Computed values

- tetragonal ordered Hf0.5Ti1.5As (space group I4mm, no. 107): r2SCAN meta-GGA energy of formation -0.95 eV per atom
- orthorhombic OF2 (space group Pnma, no. 62): r²SCAN+rVV10 volume 13.1 Å³ per atom
- orthorhombic Sc3CuZn (space group Cmcm, no. 63): r2SCAN meta-GGA log moment slope with log volume -0.29, hydrostatic bulk modulus 77.5 GPa
- tetragonal Ti4WAu3 (space group P4/mmm, no. 123): r2SCAN meta-GGA electrons per atom (filled shells, Ti 3d) 2.9, band centre from the Fermi level (filled shells, Ti 3d) -1.76 eV, electrons per atom (filled shells, W 5d) 5.2, band centre from the Fermi level (filled shells, W 5d) -1.96 eV, electrons per atom (filled shells, Au 5d) 9.6, band centre from the Fermi level (filled shells, Au 5d) -5.24 eV
- tetragonal Sc4Pd5Cu (space group P4/mmm, no. 123): r2SCAN meta-GGA volume 16.9 Å³ per atom
- YRhAu2 (space group I4/mmm): r2SCAN meta-GGA bulk modulus 141 GPa
- tetragonal La3In4Ge (space group I4/mcm, no. 140): r2SCAN meta-GGA plasma frequency 2.22 eV, rms Fermi velocity 2.70 ×10⁵ m/s, resistivity times mean free path 30.8 ×10⁻¹⁶ Ω m², lowest plasma frequency 2.21 eV, highest plasma frequency 2.24 eV, resistivity times mean free path along best axis 29.4 ×10⁻¹⁶ Ω m²
- triclinic SrAg2SiSe3S (space group P1, no. 1): r²SCAN+rVV10 distance to the next valence band 1.68 eV